First-principles data

Task: estimate the DFT (r2SCAN) result for La3Ac2Sb3As (space group P6_3/mcm, No. 193).
Answer: enthalpy of formation -1.36 eV per atom

Q: What does HSEsol give for BaAl2Se4 (space group Cccm, No. 66)?
A: The enthalpy of formation is -1.50 eV per atom.

Task: estimate the DFT (r2SCAN) result for Li2CdSnS4 (space group Pc, No. 7).
Answer: enthalpy of formation -1.01 eV per atom

Q: What does DFT (r2SCAN) give for Fe4Se5 (space group P4/n)?
A: The enthalpy of formation is -0.43 eV per atom.

Task: estimate the r2SCAN+D4 result for N2H2O7Br2 (space group C2, No. 5) (nonmagnetic calculation).
Answer: enthalpy of formation -0.30 eV per atom

Task: estimate the DFT (r2SCAN) result for Si7P3H13 (space group R3).
Answer: enthalpy of formation -0.03 eV per atom

Q: What does DFT (r2SCAN) give for TlPd2Te3 (space group P-3m1)?
A: The enthalpy of formation is -0.42 eV per atom.

Q: What does DFT (PBE) give for NaGd2ScS5 (space group Cmcm, No. 63)?
A: The enthalpy of formation is -1.88 eV per atom.